Computed values

Calculations on tetragonal CuIr3Zr2Si4 (P-4m2) with DFT-r2SCAN yield a density of states N(E) averaged over approximately E_F ± 0.2 eV of 0.394 states/eV per atom.
With optPBE-vdW, we obtain for rhombohedral PdPtZr3Hf3 (R3) a density of states N(E) averaged over approximately E_F ± 0.2 eV of 1.195 states/eV per atom.
Calculations on Ca2N (R-3m) with DFT (LDA) yield a density of states N(E) averaged over approximately E_F ± 0.2 eV of 0.306 states/eV per atom and a mean Fermi velocity ⟨v_F⟩ of 4.515 10⁵ m/s.
Calculations on tetragonal Pd3PtFe4 (P4/mmm) (constrained to the Fe4CoPd3 lattice) with HISS yield a density of states N(E) averaged over approximately E_F ± 0.2 eV of 0.258 states/eV per atom, a spin polarization near the Fermi level of -32.64 % and a max. atomic spin moment m_s of 3.470 Bohr magnetons.
Calculations on tetragonal ScTlCs2Cl6 (P4/mmm) with rev-vdW-DF2 yield a density of states N(E) averaged over approximately E_F ± 0.2 eV of 0.182 states/eV per atom.
With HISS, we obtain for tetragonal Al4Pt5Rh (P4/mmm) (remark: doubtful) a density of states N(E) averaged over approximately E_F ± 0.2 eV of 0.394 states/eV per atom.
With DFT-r2SCAN, we obtain for tetragonal Cu2Sc2GeSiSb2 (P-4m2) a density of states N(E) averaged over approximately E_F ± 0.2 eV of 0.440 states/eV per atom, a Hill shear modulus of 40.96 GPa, an E_Hill of 105.6 GPa, an elastic tensor component C11 of 149.9 GPa, an elastic tensor component C12 of 62.31 GPa and an elastic tensor component C13 of 66.47 GPa.
Calculations on TiMo2TaSi4 (Pmm2) with AM05 (remark: doubtful) yield a density of states N(E) averaged over approximately E_F ± 0.2 eV of 0.438 states/eV per atom.